## TiNbC (space group P-3m1), 4 + 4 superlattice
MS-B86bl results
N(E) within ~0.4 eV of EF: 0.708 states/eV per atom

## HgCdTe2 (space group P4/mmm), 1 + 1 superlattice
HSE12s results
N(E) within ~0.4 eV of EF: 0.355 states/eV per atom

## InNiCoCd (space group F-43m)
GGA-PBEsol results
remark: not the ground state
N(E) within ~0.4 eV of EF: 0.801 states/eV per atom
spin polarisation near the Fermi level: -22.71 %
largest single-site spin moment (m_max): 0.605 μ_B

## CuCo2 (space group I4/mmm)
r²SCAN results
N(E) within ~0.4 eV of EF: 0.721 states/eV per atom
spin polarisation near the Fermi level: -63.18 %
largest single-site spin moment (m_max): 1.829 μ_B

## AlNiTcTi (space group F-43m)
r²SCAN results
remark: doubtful: the average over energy may be far from the value at the Fermi level itself, and can even change the other way
N(E) within ~0.4 eV of EF: 0.292 states/eV per atom

## AgCuRu2Mg4 (space group P4/mmm), 1 + 1 superlattice
HSE12s results
N(E) within ~0.4 eV of EF: 0.331 states/eV per atom
isotropic shear modulus μ (Hill approximation): 57.51 GPa
VRH Young's modulus: 145.0 GPa
elastic stiffness coefficient c11: 172.2 GPa
elastic stiffness coefficient c12: 58.27 GPa
elastic stiffness coefficient c13: 73.56 GPa

## ZnCo2Fe (space group Fm-3m)
HSE results
N(E) within ~0.4 eV of EF: 0.578 states/eV per atom
spin polarisation near the Fermi level: -61.08 %
largest single-site spin moment (m_max): 3.155 μ_B

## WB2 (space group R-3m)
rSCAN results
N(E) within ~0.4 eV of EF: 0.268 states/eV per atom

## PtCo3 (space group P4/mmm)
HSE results
N(E) within ~0.4 eV of EF: 0.471 states/eV per atom
spin polarisation near the Fermi level: -56.80 %
largest single-site spin moment (m_max): 2.224 μ_B

## YCu3P2 (space group P-3m1)
r²SCAN results
N(E) within ~0.4 eV of EF: 0.083 states/eV per atom

## WBC (space group P2/m), 1 + 1 superlattice
GGA-PBEsol results
N(E) within ~0.4 eV of EF: 0.305 states/eV per atom
isotropic shear modulus μ (Hill approximation): 257.7 GPa
VRH Young's modulus: 625.0 GPa
Voigt-Reuss-Hill Poisson ratio ν_VRH: 0.213
vL (polycrystal): 7.391 km/s
aggregate shear-wave velocity VS: 4.464 km/s

## Pd3Co (space group I4/mmm)
AM05 results
N(E) within ~0.4 eV of EF: 1.367 states/eV per atom
spin polarisation near the Fermi level: -54.34 %
largest single-site spin moment (m_max): 2.086 μ_B
measured: Pd3Co (phase not stated): ordered moment = 2 μB (for Co, neutron diffraction)

## In2Au2Sb (space group P-3m1)
r²SCAN results
N(E) within ~0.4 eV of EF: 0.377 states/eV per atom

## YCo2Si (space group Cmcm)
HSE12s results
N(E) within ~0.4 eV of EF: 0.366 states/eV per atom

## PdPtZr6 (space group Pm-3)
HSE12s results
N(E) within ~0.4 eV of EF: 0.843 states/eV per atom

## SnSb (space group Pmma), 3 + 3 superlattice
GGA-PBEsol results
remark: doubtful
N(E) within ~0.4 eV of EF: 0.463 states/eV per atom